Calculated properties

compound  case  functional  remark  shift of the electron barrier (doped less clean) [eV]
Ge substituting for Si at the NiSi(100)/Si(111) interface  impurity sheet density 0.65×10¹⁴ cm⁻²  DFT (r2SCAN)  an idealized interface; this method failed its lab check  0.00
O_P substitutional defect at the interface between TiN(001) and InP(001)  impurity sheet density 1.43×10¹⁴ cm⁻²  DFT (r2SCAN)  a nearly equal site gives another shift; the Fermi level reaches a band edge; a lone dopant may differ; an idealized interface; this method failed its lab check on Si and Ge  -0.05
substitutional As on the Si site at the C49-TiSi2(131)/Si(111) interface  impurity sheet density 0.65×10¹⁴ cm⁻²  DFT (r2SCAN)  an idealized interface; this method failed its lab check  -0.08
substitutional S on the Si site at the C49-TiSi2(021)/Si(110) interface  impurity sheet density 0.6×10¹⁴ cm⁻²  DFT (r2SCAN)  another sort of site lies lower; an idealized interface; this method failed its lab check  0.00